Formula; Symmetry; System; Theory; Result
PdNb2S6; C2/m; sheet, 1 layer; r²SCAN+D3(BJ); work function 5.70 eV
Hf2CN; R-3m; W substituting for Hf, 1 in 14; DFT (r2SCAN); density of states within about 0.4 eV of the Fermi level 0.195 states/eV per atom